Relaxed structures from a DFT study of one He atom in amorphous MgAl2O4

They can include metastable forms, forms that only their symmetry keeps from distorting, and reference structures, such as a clean host or a free molecule. Many lattices were held, and may come from another functional. Learned potentials proposed many of the starting structures, and made any amorphous part.

A cell of the film with one added He (30 Al, 1 He, 15 Mg and 60 O atoms), relaxed in r2SCAN+rVV10:
106
Lattice="10.2582 -0.2571 -0.1185 -0.2601 10.8753 0.1505 -0.1192 0.1544 10.2753" pbc="T T T"
O 8.132 1.356 0.183
O 5.245 2.882 0.167
O 7.566 4.231 0.177
Al 5.795 4.528 0.406
Al 7.143 -0.047 0.459
Mg 0.477 7.148 0.472
O 0.926 1.264 0.609
O 2.534 6.916 0.651
Mg 0.863 3.248 1.132
Al 3.77 10.606 1.143
Al 7.981 2.771 1.174
O 5.495 8.191 1.162
Mg 9.617 10.094 1.166
O 5.641 0.312 1.324
O 3.25 1.274 1.287
O 2.58 4.313 1.251
Al 5.139 2.025 1.674
O 0.144 8.646 1.708
O 7.744 9.819 1.744
O 2.99 9.243 1.79
O 5.434 5.258 1.917
O 9.462 3.138 1.998
O 9.983 5.862 1.964
Mg 3.702 7.439 2.173
Al 1.774 1.089 2.433
O 6.725 2.588 2.361
Al 6.688 8.63 2.417
O 7.666 7.17 2.664
Al 9.439 7.393 2.656
O 0.285 0.183 2.858
Al 3.068 3.817 2.871
Al 9.563 4.554 3.011
O 4.264 2.528 3.136
O 1.626 2.767 3.055
Al 6.629 5.72 3.087
Mg 1.612 9.103 3.259
O 7.881 4.595 3.606
O 2.679 0.163 3.731
O 2.587 7.37 3.818
Al 9.566 0.291 4.117
O 7.962 1.11 4.104
Al 7.276 2.836 4.118
O 6.227 9.08 4.081
O 5.57 6.469 4.228
Al 3.929 1.217 4.316
O -0.153 8.08 4.338
O 3.18 4.603 4.502
O 0.262 4.942 4.59
He 3.916 9.293 4.576
O 5.431 0.588 4.912
Mg 1.369 3.261 5.024
O 5.877 3.38 5.028
Mg 1.114 6.747 4.999
Al 6.801 10.566 4.983
Mg 3.792 6.488 5.072
O 8.51 9.82 5.053
Al 6.282 7.706 5.248
O 0.307 1.495 5.364
O 3.166 2.184 5.637
Al 4.269 3.638 5.581
O 8.309 3.091 5.682
Al 9.364 8.425 5.813
Mg 9.182 4.863 6
O 7.784 7.21 5.971
Mg 1.929 0.376 6.347
Al 9.483 2.018 6.402
O 4.932 7.657 6.365
O 0.561 9.611 6.583
Al 5.272 0.437 6.734
O 2.45 7.299 6.697
Mg 6.684 3.433 6.845
O -0.174 6.816 6.758
O 6.492 10.289 6.785
O 0.44 3.578 6.927
O 3.518 10.32 6.897
O 4.616 4.553 7.043
Al 3.643 8.592 7.149
O 5.482 1.96 7.55
O 8.682 1.039 7.573
O 8.716 8.753 7.625
O 7.908 4.919 7.662
Al 8.184 6.967 7.835
Mg 5.042 6.295 7.922
Al 1.14 7.046 7.892
Al 7.739 10.246 8.13
O 1.176 0.639 8.263
Al 0.085 9.848 8.342
Al 1.163 3.897 8.462
Mg 4.367 3.187 8.612
O 1.734 5.551 8.777
O 6.639 7.188 8.766
O 4.14 8.198 8.825
O 2.464 2.87 9.021
O 1.041 8.441 9.01
O 9.33 6.384 9.233
Mg 9.63 1.301 9.288
Al 8.694 4.76 9.255
O 6.441 10.019 9.426
O 10.001 3.492 9.452
O 9.135 10.2 9.501
O 4.486 5.371 9.572
Al 2.19 1.196 9.659
Al 5.716 8.393 9.664
O 3.092 10.719 9.764
Mg 2.663 8.806 10.041
Al 2.865 5.575 10.222

A cell of the film with one added He (30 Al, 1 He, 15 Mg and 60 O atoms), relaxed in r2SCAN+rVV10:
106
Lattice="10.2582 -0.2571 -0.1185 -0.2601 10.8753 0.1505 -0.1192 0.1544 10.2753" pbc="T T T"
O 5.275 2.873 0.15
O 8.175 1.333 0.233
O 7.586 4.24 0.196
Al 5.81 4.526 0.405
Al 7.162 -0.059 0.479
Mg 0.486 7.161 0.485
O 0.937 1.258 0.611
O 2.544 6.917 0.658
Mg 0.87 3.245 1.134
Al 3.785 10.605 1.131
Al 8.005 2.772 1.19
O 5.493 8.19 1.16
Mg 9.616 10.093 1.177
O 5.653 0.311 1.327
O 3.259 1.274 1.266
O 2.587 4.309 1.255
Al 5.154 2.025 1.666
O 0.155 8.654 1.723
O 2.987 9.248 1.767
O 7.748 9.8 1.764
O 5.446 5.251 1.916
O 9.482 3.147 2.013
O 9.989 5.874 1.974
Mg 3.711 7.46 2.183
Al 1.776 1.078 2.417
O 6.734 2.593 2.361
Al 6.677 8.621 2.427
O 7.667 7.17 2.679
Al 9.441 7.404 2.667
O 0.28 0.195 2.861
Al 3.075 3.804 2.872
Al 9.574 4.566 3.02
O 4.268 2.511 3.124
O 1.637 2.752 3.052
Al 6.635 5.711 3.094
Mg 1.638 9.115 3.271
O 7.893 4.592 3.616
O 2.689 0.132 3.702
O 2.625 7.419 3.853
Al 9.555 0.29 4.116
O 7.955 1.116 4.115
Al 7.273 2.839 4.122
O 6.176 9.084 4.079
O 5.572 6.46 4.227
Al 3.92 1.196 4.297
O -0.148 8.083 4.348
O 3.18 4.594 4.5
O 0.275 4.949 4.599
O 5.422 0.582 4.896
Mg 1.364 3.253 5.016
O 5.864 3.398 5.004
Mg 1.126 6.767 5.018
O 8.488 9.813 5.035
Al 6.784 10.565 4.979
Mg 3.804 6.47 5.078
Al 6.266 7.71 5.242
O 0.295 1.497 5.363
O 3.143 2.168 5.61
Al 4.258 3.614 5.585
O 8.286 3.095 5.711
Al 9.35 8.429 5.812
Mg 9.194 4.858 6.01
O 7.772 7.226 5.962
Mg 1.919 0.376 6.351
Al 9.47 2.013 6.404
O 4.92 7.652 6.36
O 0.544 9.62 6.583
Al 5.245 0.432 6.713
O 2.434 7.281 6.71
Mg 6.644 3.496 6.821
O -0.187 6.82 6.765
O 6.477 10.298 6.787
O 0.428 3.575 6.932
O 3.498 10.304 6.86
O 4.623 4.566 7.028
Al 3.625 8.582 7.132
O 5.397 1.982 7.479
O 8.706 1.004 7.572
O 8.709 8.752 7.625
O 7.911 4.965 7.666
Al 8.182 6.963 7.826
Mg 5.033 6.308 7.928
Al 1.122 7.039 7.91
Al 7.734 10.236 8.129
O 1.18 0.634 8.275
Al 0.08 9.846 8.346
Al 1.153 3.896 8.466
Mg 4.35 3.204 8.611
He 7.319 2.713 8.65
O 1.73 5.546 8.79
O 6.639 7.193 8.77
O 4.141 8.198 8.813
O 2.457 2.872 9.024
O 1.046 8.446 9.013
O 9.35 6.398 9.237
Mg 9.652 1.276 9.291
Al 8.701 4.782 9.264
O 6.445 10.025 9.435
O 9.991 3.492 9.454
O 9.136 10.183 9.513
O 4.487 5.356 9.569
Al 2.207 1.194 9.662
Al 5.714 8.399 9.662
O 3.118 10.721 9.747
Mg 2.671 8.807 10.036
Al 2.868 5.574 10.229

A cell of the film with one added He (30 Al, 1 He, 15 Mg and 60 O atoms), relaxed in r2SCAN+rVV10:
106
Lattice="10.2582 -0.2571 -0.1185 -0.2601 10.8753 0.1505 -0.1192 0.1544 10.2753" pbc="T T T"
O 8.135 1.359 0.187
O 5.245 2.883 0.162
O 7.567 4.233 0.18
Al 5.794 4.53 0.396
Al 7.149 -0.047 0.459
Mg 0.48 7.148 0.483
O 0.921 1.26 0.61
O 2.542 6.924 0.66
Mg 0.862 3.242 1.144
Al 3.774 10.616 1.122
Al 7.996 2.778 1.174
O 2.578 4.308 1.245
O 5.488 8.195 1.163
Mg 9.618 10.092 1.171
O 5.644 0.314 1.317
O 3.245 1.277 1.272
Al 5.158 2.026 1.669
O 0.145 8.647 1.716
O 2.971 9.266 1.766
O 7.742 9.823 1.754
O 5.45 5.253 1.912
O 9.47 3.137 2.018
O 9.999 5.864 1.981
Mg 3.702 7.483 2.174
Al 1.786 1.08 2.429
O 6.739 2.589 2.357
Al 6.681 8.633 2.419
O 7.671 7.178 2.662
Al 9.443 7.396 2.664
O 0.299 0.173 2.866
Al 3.086 3.807 2.855
Al 9.583 4.556 3.03
O 4.272 2.508 3.125
O 1.64 2.757 3.056
Al 6.645 5.719 3.081
Mg 1.621 9.135 3.271
O 7.899 4.599 3.611
O 2.692 0.149 3.735
O 2.615 7.446 3.847
Al 9.561 0.277 4.113
O 7.962 1.101 4.101
Al 7.294 2.833 4.11
O 6.18 9.086 4.076
O 5.593 6.468 4.224
Al 3.934 1.21 4.318
O -0.157 8.079 4.349
O 3.24 4.63 4.446
O 0.294 4.938 4.608
O 5.431 0.586 4.916
Mg 1.358 3.227 5.018
O 5.892 3.367 5.006
Mg 3.817 6.51 5.034
Mg 1.125 6.779 5.018
O 8.491 9.805 5.038
Al 6.787 10.562 4.977
Al 6.277 7.717 5.247
O 0.298 1.481 5.367
Al 4.293 3.652 5.545
O 3.166 2.212 5.618
O 8.307 3.082 5.68
Al 9.347 8.422 5.818
Mg 9.205 4.835 6.021
O 7.775 7.221 5.975
Mg 1.919 0.359 6.349
Al 9.463 1.996 6.407
O 4.918 7.649 6.356
He 2.273 4.915 6.574
O 0.541 9.61 6.589
Al 5.27 0.424 6.734
O 2.429 7.313 6.718
Mg 6.67 3.44 6.837
O -0.185 6.809 6.77
O 6.482 10.265 6.781
O 3.508 10.315 6.87
O 0.395 3.548 6.963
O 4.677 4.532 7.03
Al 3.634 8.59 7.137
O 8.666 1.018 7.575
O 5.487 1.942 7.55
O 8.709 8.749 7.633
O 7.912 4.919 7.664
Al 8.182 6.961 7.835
Mg 5.052 6.287 7.913
Al 1.12 7.053 7.915
Al 7.725 10.234 8.132
O 1.165 0.636 8.267
Al 0.071 9.848 8.35
Al 1.136 3.89 8.489
Mg 4.37 3.171 8.603
O 1.702 5.552 8.809
O 6.635 7.184 8.768
O 4.137 8.207 8.818
O 2.458 2.871 9.011
O 1.028 8.449 9.026
O 9.329 6.386 9.24
Mg 9.622 1.293 9.288
Al 8.691 4.763 9.26
O 6.435 10.015 9.43
O 9.985 3.488 9.481
O 9.124 10.195 9.51
O 4.478 5.373 9.563
Al 2.187 1.198 9.658
Al 5.708 8.39 9.663
O 3.101 10.73 9.742
Mg 2.661 8.815 10.034
Al 2.861 5.58 10.227

A cell of the film with one added He (30 Al, 1 He, 15 Mg and 60 O atoms), relaxed in r2SCAN+rVV10:
106
Lattice="10.2582 -0.2571 -0.1185 -0.2601 10.8753 0.1505 -0.1192 0.1544 10.2753" pbc="T T T"
O 7.562 4.216 0.144
O 8.143 1.348 0.206
O 5.242 2.875 0.171
Al 5.799 4.523 0.401
Al 7.136 -0.047 0.463
Mg 0.417 7.22 0.497
O 0.91 1.242 0.609
He 0.623 5.17 0.553
O 2.506 6.901 0.662
Mg 0.895 3.201 1.125
Al 3.763 10.598 1.137
Al 7.999 2.785 1.168
O 2.635 4.279 1.248
O 5.468 8.199 1.159
Mg 9.594 10.144 1.174
O 5.633 0.308 1.329
O 3.229 1.258 1.283
Al 5.154 2.021 1.678
O 0.125 8.709 1.738
O 2.97 9.239 1.778
O 7.723 9.821 1.76
O 5.464 5.268 1.907
O 9.488 3.216 1.955
O 9.919 5.968 2.033
Mg 3.685 7.447 2.184
Al 1.765 1.066 2.44
O 6.741 2.602 2.356
Al 6.636 8.657 2.43
O 7.631 7.22 2.718
Al 9.399 7.487 2.704
O 0.252 0.22 2.869
Al 3.08 3.787 2.872
Al 9.552 4.607 3.013
O 4.268 2.492 3.139
O 1.629 2.748 3.051
Al 6.628 5.739 3.099
Mg 1.628 9.111 3.287
O 7.875 4.606 3.623
O 2.67 0.125 3.733
O 2.606 7.413 3.857
Al 9.532 0.292 4.128
O 7.932 1.113 4.113
Al 7.265 2.844 4.122
O 6.138 9.099 4.089
O 5.55 6.457 4.238
Al 3.911 1.187 4.321
O -0.146 8.128 4.371
O 3.177 4.588 4.492
O 0.263 4.962 4.587
O 5.409 0.585 4.928
Mg 1.351 3.263 5.01
O 5.862 3.374 5.029
Mg 1.103 6.778 5.022
O 8.465 9.814 5.044
Al 6.763 10.568 4.991
Mg 3.782 6.469 5.081
Al 6.244 7.716 5.245
O 0.287 1.489 5.366
O 3.145 2.169 5.629
Al 4.252 3.621 5.583
O 8.298 3.093 5.684
Al 9.335 8.441 5.829
Mg 9.156 4.872 5.973
O 7.753 7.228 5.964
Mg 1.904 0.376 6.354
Al 9.472 2.021 6.403
O 4.897 7.646 6.366
O 0.527 9.626 6.599
Al 5.243 0.424 6.745
O 2.402 7.291 6.716
Mg 6.665 3.421 6.842
O -0.215 6.819 6.771
O 6.464 10.279 6.794
O 0.445 3.575 6.897
O 3.488 10.305 6.882
O 4.59 4.545 7.04
Al 3.604 8.578 7.141
O 8.662 1.033 7.563
O 5.456 1.953 7.552
O 7.877 4.925 7.635
O 8.692 8.752 7.634
Al 8.168 6.962 7.824
Mg 5.032 6.29 7.919
Al 1.097 7.023 7.922
Al 7.715 10.245 8.133
O 1.157 0.637 8.274
Al 1.159 3.873 8.437
Al 0.062 9.849 8.353
Mg 4.352 3.186 8.62
O 1.736 5.523 8.772
O 6.626 7.19 8.766
O 4.119 8.19 8.821
O 2.452 2.854 9.028
O 1.01 8.438 9.029
Al 8.678 4.73 9.208
O 9.329 6.357 9.221
Mg 9.62 1.3 9.271
O 9.964 3.428 9.379
O 6.421 10.021 9.432
O 9.108 10.202 9.506
O 4.489 5.364 9.568
Al 2.182 1.181 9.666
Al 5.696 8.392 9.66
O 3.092 10.709 9.755
Mg 2.649 8.793 10.044
Al 2.871 5.57 10.222

A cell of the film with one added He (30 Al, 1 He, 15 Mg and 60 O atoms), relaxed in r2SCAN+rVV10:
106
Lattice="10.2582 -0.2571 -0.1185 -0.2601 10.8753 0.1505 -0.1192 0.1544 10.2753" pbc="T T T"
O 8.144 1.336 0.185
O 5.267 2.862 0.171
O 7.591 4.211 0.166
He 8.239 7.806 0.263
Al 5.819 4.51 0.4
Al 7.16 -0.071 0.464
Mg 0.498 7.127 0.492
O 0.935 1.229 0.616
O 2.552 6.888 0.67
Mg 0.879 3.211 1.135
Al 3.788 10.583 1.136
Al 8.001 2.755 1.172
O 5.521 8.166 1.159
Mg 9.632 10.082 1.18
O 5.655 0.293 1.322
O 3.258 1.247 1.282
O 2.594 4.281 1.261
Al 5.163 2.004 1.677
O 0.17 8.635 1.726
O 3.009 9.218 1.779
O 7.754 9.818 1.775
O 5.479 5.247 1.91
O 9.481 3.129 1.997
O 9.982 5.859 1.968
Mg 3.733 7.43 2.189
Al 1.787 1.051 2.434
O 6.747 2.574 2.363
Al 6.692 8.623 2.433
O 7.684 7.174 2.707
Al 9.461 7.39 2.68
O 0.293 0.167 2.872
Al 3.079 3.773 2.876
Al 9.583 4.543 3.014
O 4.279 2.486 3.139
O 1.64 2.726 3.062
Al 6.656 5.709 3.097
Mg 1.655 9.089 3.279
O 7.904 4.579 3.621
O 2.701 0.108 3.723
O 2.633 7.392 3.858
Al 9.564 0.262 4.123
O 7.962 1.083 4.113
Al 7.291 2.814 4.121
O 6.176 9.066 4.086
O 5.577 6.437 4.23
Al 3.937 1.17 4.316
O -0.126 8.067 4.356
O 3.195 4.568 4.499
O 0.288 4.931 4.59
O 5.435 0.558 4.922
Mg 1.377 3.233 5.026
O 5.89 3.35 5.032
Mg 1.137 6.747 5.034
O 8.498 9.784 5.043
Al 6.794 10.539 4.987
Mg 3.808 6.444 5.075
Al 6.263 7.691 5.248
O 0.311 1.464 5.369
O 3.171 2.146 5.631
Al 4.278 3.597 5.582
O 8.324 3.064 5.684
Al 9.362 8.402 5.82
Mg 9.184 4.84 5.98
O 7.77 7.197 5.964
Mg 1.929 0.348 6.354
Al 9.494 1.991 6.408
O 4.908 7.622 6.359
O 0.552 9.594 6.595
Al 5.268 0.396 6.739
O 2.417 7.254 6.729
Mg 6.695 3.392 6.848
O -0.197 6.799 6.757
O 6.492 10.254 6.792
O 0.457 3.549 6.928
O 3.51 10.278 6.877
O 4.614 4.518 7.042
Al 3.615 8.551 7.141
O 8.686 1.013 7.574
O 5.48 1.924 7.551
O 8.716 8.722 7.638
O 7.918 4.888 7.653
Al 8.187 6.925 7.81
Mg 5.029 6.264 7.918
Al 1.095 7.001 7.932
Al 7.743 10.219 8.134
O 1.181 0.615 8.273
Al 0.088 9.824 8.354
Al 1.181 3.861 8.464
Mg 4.378 3.159 8.619
O 6.637 7.146 8.744
O 1.741 5.513 8.798
O 4.141 8.17 8.819
O 2.479 2.837 9.029
O 1.042 8.42 9.029
Al 8.719 4.721 9.237
O 9.395 6.33 9.193
Mg 9.642 1.274 9.289
O 10.014 3.445 9.448
O 6.455 9.985 9.435
O 9.14 10.18 9.51
O 4.494 5.342 9.575
Al 2.203 1.166 9.666
Al 5.719 8.359 9.652
O 3.11 10.693 9.757
Mg 2.675 8.778 10.046
Al 2.877 5.546 10.234

A cell of the film with one added He (30 Al, 1 He, 15 Mg and 60 O atoms), relaxed in r2SCAN+rVV10:
106
Lattice="10.4466 0.2226 -0.0944 0.2246 10.2154 -0.1457 -0.094 -0.1439 10.696" pbc="T T T"
O 3.418 5.057 -0.095
O 6.041 5.231 0.021
O 1.651 8.661 0.106
Mg 2.817 6.98 0.188
O 0.064 0.754 0.321
O 10.034 6.04 0.491
Mg 2.34 0.205 0.55
Al 5.804 3.66 0.703
O 4.818 7.71 0.669
Al 3.196 3.423 0.844
O 7.578 7.486 1.022
Mg 0.451 4.187 1.061
Al 6.1 6.627 1.093
O 5.665 0.992 1.309
Mg 7.059 9.35 1.26
O 3.066 1.742 1.598
Al 9.047 6.858 1.681
Al 9.81 1.462 1.769
O 7.15 3.197 1.752
O 9.706 3.215 1.782
O 8.258 0.608 2.049
O 4.637 3.855 2.017
O 2.629 6.878 2.147
Mg 1.306 8.37 2.096
O 2.01 4.081 2.238
O 3.028 9.585 2.223
O 9.873 8.187 2.365
Al 4.19 0.546 2.51
Al 6.889 1.608 2.478
Mg 4.241 8.003 2.679
Al 8.442 3.865 2.868
O 8.631 5.629 2.917
O 5.803 6.38 2.865
O 5.638 9.435 2.85
Al 2.481 5.487 3.132
O 0.5 1.072 3.299
Mg 2.091 2.468 3.364
Al 5.21 4.76 3.375
O 6.288 1.476 4.113
O 6.76 4.436 4.098
Al 7.348 6.231 4.123
O 7.837 7.934 4.118
Al 9.54 8.554 4.098
Mg 2.298 10.033 4.06
O 3.519 1.233 4.168
O 8.764 2.709 4.19
O 1.18 5.921 4.21
O 0.886 8.783 4.165
O 3.784 5.102 4.297
Mg 6.928 9.647 4.408
Al 9.811 1.363 4.627
O 3.221 8.22 4.657
O 9.021 10.155 4.864
Al 1.562 7.455 5.102
Al 4.893 1.39 5.299
O 1.808 3.328 5.317
Mg 7.198 3.055 5.436
Al 1.127 4.907 5.638
O 10.141 7.714 5.704
O 5.425 9.939 5.751
O 0.568 0.913 6.05
O 7.581 6.011 5.962
Al 4.336 8.57 5.953
O 5.372 2.805 6.181
O 10.021 5.007 6.227
Mg 4.046 5.396 6.25
O 5.171 7.057 6.168
O 2.134 6.288 6.5
Mg 10.096 9.675 6.64
Al 1.639 2.184 6.655
Al 9.139 6.56 6.672
O 8.363 2.863 7.003
Al 6.607 6.922 7.158
O 3.17 1.565 7.332
O 3.209 8.865 7.275
O 7.968 8.046 7.431
Al 9.576 4.007 7.716
Mg 4.82 2.731 8.038
O 0.882 3.117 7.968
O 4.027 4.544 8.053
Al 2.093 7.309 8.08
O 0.756 8.473 8.057
Al 2.875 0.139 8.32
O 9.113 5.712 8.339
O 8.835 0.224 8.423
Al 8.105 1.858 8.431
He 6.829 4.331 8.431
O 5.964 6.696 8.74
O 6.428 1.712 8.891
Al 8.11 9.031 8.895
O 1.357 0.498 9.129
Mg 2.169 4.358 9.057
O 1.2 6.08 9.143
O 3.524 7.073 9.085
O 9.308 2.882 9.291
Al 4.628 5.608 9.4
Al 10.001 6.603 9.587
Mg 5.019 8.307 9.559
O 3.942 -0.034 9.731
Al 0.45 1.93 9.697
Al 0.399 9.268 9.66
O 9.431 8.301 9.822
O 6.706 9.489 9.885
Al 5.442 0.894 10.166
O 4.616 2.607 10.315
O 1.529 3.059 10.5

A cell of the film with one added He (30 Al, 1 He, 15 Mg and 60 O atoms), relaxed in r2SCAN+rVV10:
106
Lattice="10.4466 0.2226 -0.0944 0.2246 10.2154 -0.1457 -0.094 -0.1439 10.696" pbc="T T T"
O 3.394 5.052 -0.096
O 5.987 5.227 0.031
O 1.657 8.654 0.107
Mg 2.818 6.977 0.189
O 0.06 0.743 0.317
Mg 2.351 0.195 0.549
O 10.101 6.088 0.509
Al 5.782 3.651 0.708
O 4.825 7.726 0.671
Al 3.182 3.419 0.844
O 7.584 7.471 1.006
Mg 0.452 4.195 1.069
Al 6.096 6.628 1.09
O 5.66 0.989 1.306
Mg 7.058 9.341 1.253
O 3.058 1.737 1.598
Al 9.061 6.87 1.681
Al 9.806 1.46 1.764
O 7.136 3.195 1.752
O 9.694 3.215 1.771
O 8.253 0.61 2.045
O 4.622 3.847 2.025
O 2.635 6.876 2.149
Mg 1.307 8.365 2.096
O 2.005 4.078 2.244
O 3.029 9.581 2.223
O 9.867 8.21 2.366
Al 4.188 0.543 2.51
Al 6.882 1.604 2.476
Mg 4.244 8.003 2.68
Al 8.435 3.865 2.866
O 8.634 5.63 2.903
O 5.802 6.383 2.861
O 5.641 9.437 2.851
Al 2.48 5.486 3.133
O 0.496 1.073 3.293
Mg 2.091 2.466 3.365
Al 5.206 4.763 3.371
O 6.286 1.479 4.113
O 6.761 4.439 4.087
Al 7.353 6.232 4.117
O 7.838 7.935 4.114
Al 9.54 8.558 4.102
Mg 2.301 10.03 4.058
O 3.517 1.23 4.167
O 8.763 2.716 4.196
O 1.177 5.923 4.209
O 0.888 8.784 4.17
O 3.784 5.106 4.298
Mg 6.929 9.649 4.408
Al 9.809 1.366 4.62
O 3.226 8.22 4.655
O 9.019 10.16 4.86
Al 1.566 7.455 5.102
Al 4.889 1.389 5.298
O 1.809 3.33 5.31
Mg 7.186 3.071 5.435
Al 1.127 4.908 5.639
O 10.141 7.718 5.708
O 5.427 9.939 5.751
O 7.588 6.005 5.953
Al 4.343 8.565 5.951
O 0.559 0.923 6.05
O 5.359 2.812 6.173
O 10.024 5.013 6.232
Mg 4.047 5.388 6.249
O 5.175 7.05 6.171
O 2.139 6.29 6.495
Mg 10.101 9.681 6.636
Al 1.64 2.188 6.65
Al 9.139 6.563 6.676
O 8.313 2.917 7.022
Al 6.61 6.893 7.16
O 3.169 1.559 7.322
O 3.214 8.858 7.273
O 7.962 8.028 7.433
Al 9.574 4.014 7.721
Mg 4.82 2.734 8.035
O 0.888 3.128 7.959
O 4.016 4.536 8.052
Al 2.102 7.312 8.073
O 0.764 8.481 8.056
Al 2.879 0.134 8.314
O 8.806 0.23 8.383
Al 8.092 1.868 8.421
O 9.118 5.714 8.353
O 5.969 6.655 8.738
O 6.42 1.736 8.905
Al 8.111 9.036 8.88
O 1.367 0.493 9.134
Mg 2.158 4.355 9.055
O 1.205 6.085 9.123
O 3.531 7.069 9.086
O 9.327 2.852 9.267
Al 4.619 5.592 9.399
Al 10.019 6.619 9.586
Mg 5.029 8.295 9.552
O 3.946 -0.042 9.724
Al 0.456 1.917 9.702
Al 0.412 9.263 9.664
O 9.434 8.315 9.813
O 6.708 9.49 9.874
Al 5.436 0.893 10.165
O 4.594 2.601 10.32
O 1.517 3.057 10.504
He 8.151 4.469 10.536

A cell of the film with one added He (30 Al, 1 He, 15 Mg and 60 O atoms), relaxed in r2SCAN+rVV10:
106
Lattice="10.4466 0.2226 -0.0944 0.2246 10.2154 -0.1457 -0.094 -0.1439 10.696" pbc="T T T"
O 6.057 5.208 0.005
O 1.646 8.658 0.091
Mg 2.819 6.975 0.172
O 0.086 0.763 0.33
Mg 2.327 0.203 0.545
O 10.039 6.038 0.494
Al 5.808 3.643 0.695
O 4.819 7.686 0.652
Al 3.201 3.42 0.838
O 7.578 7.476 1.014
Mg 0.448 4.179 1.056
Al 6.105 6.608 1.079
O 5.665 1.001 1.307
Mg 7.068 9.342 1.253
O 3.061 1.736 1.59
Al 9.045 6.85 1.682
Al 9.816 1.462 1.772
O 7.151 3.197 1.763
O 9.709 3.214 1.805
O 8.26 0.611 2.044
O 4.642 3.849 2.01
O 2.625 6.869 2.133
Mg 1.301 8.359 2.08
O 2.012 4.077 2.232
O 3.027 9.575 2.208
O 9.867 8.186 2.356
Al 4.185 0.543 2.496
Al 6.888 1.606 2.479
Mg 4.239 7.991 2.656
O 5.634 9.425 2.82
Al 8.442 3.861 2.885
O 8.628 5.625 2.921
O 5.804 6.371 2.853
Al 2.478 5.484 3.126
O 0.502 1.07 3.303
Mg 2.085 2.466 3.357
Al 5.209 4.754 3.369
Mg 2.303 10.021 4.042
O 6.281 1.462 4.108
O 6.753 4.438 4.113
Al 7.346 6.232 4.122
O 7.832 7.935 4.105
Al 9.537 8.557 4.088
O 3.51 1.232 4.152
O 8.762 2.715 4.222
O 1.173 5.912 4.204
O 0.886 8.778 4.152
O 3.782 5.097 4.292
Mg 6.901 9.632 4.381
Al 9.812 1.359 4.625
O 3.213 8.192 4.638
O 9.026 10.151 4.847
Al 1.553 7.449 5.091
Al 4.878 1.383 5.285
O 1.799 3.322 5.316
Mg 7.198 3.077 5.469
Al 1.122 4.903 5.636
O 10.14 7.718 5.696
O 5.376 9.919 5.708
Al 4.313 8.549 5.941
O 7.59 6.027 5.959
O 0.546 0.918 6.066
O 5.373 2.777 6.188
O 10.024 5.016 6.243
Mg 4.041 5.397 6.245
O 5.171 7.052 6.174
O 2.128 6.284 6.495
Mg 10.096 9.681 6.641
He 7.137 0.611 6.724
Al 1.629 2.184 6.659
Al 9.145 6.573 6.673
O 8.323 2.922 7.073
Al 6.614 6.924 7.159
O 3.162 1.565 7.328
O 3.182 8.86 7.257
O 7.961 8.077 7.429
Al 9.572 4.038 7.746
Mg 4.827 2.733 8.046
O 0.877 3.12 7.975
O 4.034 4.54 8.045
Al 2.088 7.31 8.074
O 0.739 8.465 8.057
Al 2.872 0.134 8.309
O 9.109 5.742 8.347
O 8.864 0.251 8.478
Al 8.122 1.9 8.5
O 5.979 6.679 8.739
Al 8.118 9.043 8.906
O 6.446 1.752 8.954
O 1.358 0.496 9.124
Mg 2.177 4.36 9.056
O 1.204 6.08 9.147
O 3.531 7.069 9.065
O 9.333 2.917 9.337
Al 4.64 5.599 9.392
Al 10.008 6.617 9.597
Mg 5.025 8.297 9.552
O 3.948 -0.042 9.713
Al 0.469 1.937 9.695
Al 0.389 9.28 9.652
O 9.428 8.308 9.837
O 6.704 9.492 9.882
Al 5.432 0.894 10.174
O 4.591 2.601 10.317
O 1.542 3.064 10.498
O 3.335 4.915 10.593
